Simulation summary

Q: What does ωB97M-V/SMD//B3LYP-D4 give for the aqueous cleavage of the Si-N bond of Si(OSiH3)(NH2)2-NHSiH3 (a cluster model of silicon oxynitride) by H2F3⁻ (3 further explicit waters, etchant at 1 mol/L, associative path) (remark: this method missed its lab check)?
A: The electronic energy of the product complex relative to the separated reactants is -201.4 kJ/mol.